Computed values

| Crystal | Symmetry | Method | Net moment [μB/atom] |
|---|---|---|---|
| ZnNiTiO4 | Imma, no. 74 | r²SCAN+U | 0.0 |
| TiFe2Ni | P4/mmm, no. 123 | r2SCAN | 1.0 |
| D03 Fe3Ni | - | r2SCAN | 2.3 |
| Co3Fe4(PO4)6 | P-1, no. 2 | r²SCAN+U | 0.0 |
| SrNi2Rh | Pmmn, no. 59 | r2SCAN | 0.0 |
| Ca4CePa3N8 | R-3m, no. 166 | r2SCAN | 0.0 |
| Co(AsF3)2(AsF6)2 | P2_1/c, no. 14 | r²SCAN+U+rVV10 | 0.1 |
| LiCo(PO4)F | P-1, no. 2 | r²SCAN+U | 0.0 |